DFT results

BiLiK2 (Cmcm) by PET-MAD-S 1.6 (machine-learned potential) -> G_VRH 8.07 GPa, Young's modulus (Voigt–Reuss–Hill average) 20.06 GPa, ν_VRH 0.243, longitudinal sound speed in the polycrystalline material 2.708 km/s, v_t (polycrystal) 1.577 km/s, Debye temperature derived from elastic moduli 155.4 K